Simulation summary

compound & system & functional & remark & Δ$_r$H(298 K) [eV] \\
\hline
the reaction MoO2(acac)2(g) + 9 H2(g) → Mo(s) + 5 C2H4(g) + 6 H2O(g) & acac: acetylacetonate & ωB97M(2) with measured sublimation enthalpies & the same calculation in ωB97M-V missed its lab check & 0.85 \\
reaction NiCp(NO)(g) + SiH2Cl2(g) → NiSi(s) + 2/3 CpH(g) + 1/3 C2H2(g) + CO(g) + 1/6 H2(g) + 1/2 N2(g) + 2 HCl(g) & - & ωB97M(2) with measured sublimation enthalpies and rev-vdW-DF2's formation energy of the solid & the same calculation in ωB97M-V missed its lab check & -0.09 \\
the reaction 2 Rh(CH2CHCH2)3(g) + 9 AlH3(N(CH3)3)(g) → Rh2Al9(s) + 9 N(CH3)3(g) + 9 C2H4(g) + 21/2 H2(g) & - & ωB97M(2) with measured sublimation enthalpies and rev-vdW-DF2's formation energy of the solid & the same calculation in ωB97M-V missed its lab check & -3.56 \\
the reaction TiCl4(g) + 7/6 Al(CH3)3(g) → TiAl(s) + 1/6 AlCl3(g) + 7/2 CH3Cl(g) & - & ωB97M-V with measured sublimation enthalpies and rev-vdW-DF2's formation energy of the solid & this method missed its lab check & 3.48 \\
reaction MoOCl4(g) + 6 SiHCl3(g) + H2(g) → MoSi2(s) + 4 SiCl4(g) + 6 HCl(g) + H2O(g) & - & CCSD(T) with measured sublimation enthalpies and rev-vdW-DF2's formation energy of the solid & - & -1.08 \\
the reaction Rh(C2H4)2(acac)(g) + 2 (CH3)3CNH2(g) → Rh(s) + 2 CH2CNH(g) + 2 CH2CO(g) + 9/2 C2H6(g) & acac: acetylacetonate & ωB97M-V with measured sublimation enthalpies & this method missed its lab check & 3.49 \\
reaction Ru(EtCp)(dmpd)(g) + 14 HCOOH(g) → Ru(s) + 28 CO(g) + 24 H2(g) & dmpd: 2,4-dimethylpentadienyl & CCSD(T) with measured sublimation enthalpies & - & 20.87 \\
reaction 3 Ir(C2H4)2Cp(g) + 5/3 Si3H8(g) → Ir3Si5(s) + 3 CpH(g) + 6 C2H4(g) + 31/6 H2(g) & - & ωB97M-V with measured sublimation enthalpies and rev-vdW-DF2's formation energy of the solid & this method missed its lab check & -5.91 \\